First-principles data

According to transition-state theory on optB88-vdW//r2SCAN+rVV10, the reaction Ru(cymene)(chd·H)* + H2 → RuH(cymene)* + chd·H2 on a-SiO<sub>2</sub> (4.1 OH nm⁻²) bearing O-Ru(cymene)(chd·H)* from O-H* + Ru(cymene)(chd) → O-Ru(cymene)(chd·H)* (surface cell area 1.45 nm², p = 10 Pa) (remark: not checked against measurements; a higher saddle may lie on the way; a lower path may exist; a structure isn't fully relaxed; one patch of a glass that a learned potential made; the precursor's own reaction is doubtful; the slab has a lower form; with estimated vibrations) has a log10 of the surface reaction rate constant relative to the adsorbed state, k in s⁻¹, T = 250 °C of -3.9.
At the transition-state theory on optB88-vdW//r2SCAN+rVV10 level, the reaction Ru(acac)3 → Ru(acac)2* + acac* (Ru(acac)3 = tris(acetylacetonato)ruthenium) on hydroxylated m-ZrO<sub>2</sub>(-111) with 4.5 bridging OH/nm² (surface cell area 1.33 nm², p = 10 Pa) (remark: r2SCAN+rVV10 missed its lab check on sticking probabilities; a lower, reacted state exists; with estimated vibrations) shows a log10 of the surface reaction rate constant relative to the adsorbed state, k in s⁻¹, T = 250 °C of 3.4.
According to RPBE//r2SCAN+rVV10, the reaction C2H5S* → C2H4 + SH* at a full inhibitor layer of diethyl disulfide (bound by Et2S2 → 2 C2H5S*; 2.7 per nm²) on clean W(110) surface (lateral cell area: 1.48 nm²) (remark: r2SCAN+rVV10 missed its lab check on layers' densities and losses) has an activation energy E<sub>a</sub> of 1.91 eV and a largest barrier from any local minimum along the path of 2.11 eV.
At the ωB97M-V//r2SCAN+rVV10 level, the reaction RuH(PhEt)* + H2 → RuH2(PhEt·H)* on Si(100)-(2×1), with one H on each dimer atom, carrying the product of Ru(PhEt)(Et-chd) → Ru(PhEt)* + Et-chd (lateral cell area: 1.18 nm²) (remark: not checked against measurements; a lower path may exist; the precursor's own reaction is doubtful) shows an activation barrier relative to the adsorbed state of 1.66 eV and a TS energy relative to separated reactants of 1.53 eV.
At the r2SCAN+rVV10 level, the reaction Ru(EtCp)(dmpd) → C14H19Ru* + H* (by C-H scission; Ru(EtCp)(dmpd) = (2,4-dimethylpentadienyl)(ethylcyclopentadienyl)ruthenium) at a full inhibitor layer of acetylacetone (enol) (bound by Hacac → C5H7O2* + ½ H2; 2.7 per nm²), less one molecule per cell, on clean Cu(111) surface (lateral cell area: 1.48 nm²) (remark: not checked against measurements; the inhibitors move aside, over an unknown barrier) shows a TS energy relative to separated reactants of 0.39 eV, an activation barrier relative to the adsorbed state of 1.54 eV, a transition-state destabilization by the inhibitor (positive if raised), inhibited minus uninhibited surface at their respective best sites of 0.46 eV and a reaction energy from the separated reactants to the adsorbed products of -0.57 eV.
At the transition-state theory on optB88-vdW//r2SCAN+rVV10 level, Mo(CO)6 adsorbed on a full inhibitor layer of (dimethylamino)dimethyl(octyl)silane (bound by SiMe2(nOct)(NMe2) → SiC12H28N* + ½ H2; 2.6 per nm²) on clean Mo(110) surface (surface cell area 1.54 nm², p = 10 Pa) (remark: not checked against measurements; with estimated vibrations) shows a log10 of the equilibrium fractional coverage by the intact molecule at 250 °C, ignoring reactions of -5.9.
At the transition-state theory on optB88-vdW//r2SCAN+rVV10 level, tetrakis(dimethylamido)hafnium adsorbed on a full inhibitor layer of CF3C2H4SH (bound by CF3C2H4SH + OH* → C3H4SF3* + H2O; 3.3 per nm²) on a-HfO<sub>2</sub> slab with 6.7 surface OH per nm² (surface cell area 1.19 nm², p = 10 Pa) (remark: not checked against measurements; one patch of a glass that a learned potential made; with estimated vibrations) shows a log10 of the equilibrium fractional coverage by the intact molecule at 250 °C, ignoring reactions of -5.8.
At the r2SCAN+rVV10 level, MoCl5 adsorbed on a full inhibitor layer of 2,2,6,6-tetramethyl-3,5-heptanedione (enol) (bound by Hthd → C11H19O2* + ½ H2; 1.7 per nm²), less one molecule per cell, on pristine TiN(100) (lateral cell area: 1.78 nm²) (remark: not checked against measurements; its electronic state is in doubt) shows a molecular adsorption energy (negative if bound) of -6.71 eV.
At the ωB97M-V//r2SCAN+rVV10 level, the reaction Co(C5H5)* + H2 → CoH(C5H5)* + H* (with that H on an atom that held the fragment) on amorphous Si3N4 with 4.3 NH2 and 4.3 NH per nm², carrying the product of N-H* + CoCp2 → N-Co(C5H5)* + CpH (lateral cell area: 1.16 nm²) (remark: not checked against measurements; its edge-sharing tetrahedra may be unusually reactive; one patch of a glass that a learned potential made; the precursor's own reaction is doubtful; the reference surface relaxed to a lower form; the slab has a lower form) shows a TS energy relative to separated reactants of 0.46 eV and a ΔE, separated reactants → adsorbed products, annealed surface of -0.74 eV.
According to transition-state theory on optB88-vdW//r2SCAN+rVV10, triisobutylaluminium adsorbed on a full inhibitor layer of butanethiol (bound by BuSH → C4H9S* + ½ H2; 5.7 per nm²) on bare Ru(0001) (1.57 nm² cell, gas at 10 Pa) (remark: not checked against measurements; with estimated vibrations) has a log10 of the equilibrium fractional coverage by the intact molecule at 250 °C, ignoring reactions of -6.9.
At the r2SCAN+rVV10 level, the reaction O-H* + HfCl4 → O-HfCl3* + HCl at a full inhibitor layer of butylphosphonic acid (bound by BuPO3H2 + OH* → PC4H10O3* + H2O; 1.4 per nm²) on native oxide of tungsten, modeled as amorphous WO<sub>3</sub> with 4.1 OH per nm² (lateral cell area: 1.46 nm²) (remark: one patch of a glass that a learned potential made) shows a transition-state Bader charge of the reacting H atom of 0.50 e, a transition-state Bader charge of the reacting Hf atom of 2.54 e and a transition-state Bader charge of the reacting Cl atom of -0.54 e.